Computed values

Calculations on an O vacancy near the interface of amorphous SiO2 on amorphous InGaZnO4 (3.1 Å into the amorphous InGaZnO4 from interface 2, total charge +1, reaction: H in the O vacancy → the vacancy + H on a nearby anion) with r2SCAN + harmonic transition-state theory (remark: one path at one site in one model; the products have a lower arrangement; only H's modes are counted; no tunnelling; not checked against measurements) yield a kinetic isotope effect on the reverse rate, hydrogen over deuterium (at 125 °C) of 4.6 and a kinetic isotope effect on the reverse rate, hydrogen over deuterium (at 400 °C) of 2.5.
Calculations on a Si dangling bond (backed by three Si, a centre of the Pb family) near the interface of Si4O5N2 on Si(001) (0.9 Å into the Si from interface 1, total charge 0, reaction: Si• + H2 → Si-H + H) with r2SCAN + harmonic transition-state theory (remark: one path at one site in one model; the released atom ends up bonded, not free; only H's modes are counted; no tunnelling; the same calculation in HSE06 missed its lab check) yield a kinetic isotope effect on the reverse rate, hydrogen over deuterium (at 125 °C) of 3.0 and a kinetic isotope effect on the reverse rate, hydrogen over deuterium (at 400 °C) of 2.0.
Calculations on an ordinary bond between two Ge atoms close to where nitrided GeO2 meets the (001) face of germanium (1.1 Å into the Ge from interface 2, total charge +1, reaction: Ge-H-Ge → Ge-Ge + H on a nearby anion) with r2SCAN + harmonic transition-state theory (remark: one path at one site in one model; the products have a lower arrangement; only H's modes are counted; no tunnelling; not checked against measurements) yield a kinetic isotope effect on the reverse rate, hydrogen over deuterium (at 125 °C) of 3.5 and a kinetic isotope effect on the reverse rate, hydrogen over deuterium (at 400 °C) of 2.2.
With r2SCAN + harmonic transition-state theory, we obtain for a Si dangling bond back-bonded to three Si atoms near the HfSiO4/Si(001) interface (0.6 Å into the Si from interface 1, the upper (001) face of Si against HfSiO4, total charge 0, reaction: Si• + H2O → Si-OH + H) (remark: one path at one site in one model; the released atom ends up bonded, not free; an end point may not be fully relaxed; more than one step, with one saddle converged; the path dips below its end; the products have a lower arrangement; only H's modes are counted; no tunnelling; not checked against measurements) a kinetic isotope effect on the reverse rate, hydrogen over deuterium (at 125 °C) of 1.8 and a kinetic isotope effect on the reverse rate, hydrogen over deuterium (at 400 °C) of 1.6.